According to rev-vdW-DF2, scission of surface-bound CCCO into surface-bound C2 and CO on Ru(101̄5) has a C–C distance at the transition state (breaking bond) of 1.74 Å, a modulus of the imaginary harmonic frequency of the transition structure on a rigid slab of 457 cm⁻¹, a Q_ads^TS (Bader, net) of -1.00 e and a ZPE correction to the forward barrier of -0.05 eV.